Simulation summary

- h-BN [P63/mmc], vacancy of B next to interstitial H, at the measured lattice, charge 0, spin 1, about C2v symmetry, nucleus: B with 3 N at 1.44 to 1.45 Å, 3.7 Å from the atom with the most spin, mean of 2 alike: HSE06 (remark: in a test radical the isotropic part was over 25% off the all-electron value) isotropic ¹¹B hyperfine coupling a 4.66 MHz, axial ¹¹B hyperfine coupling b (A∥ = a + 2b) 0.78 MHz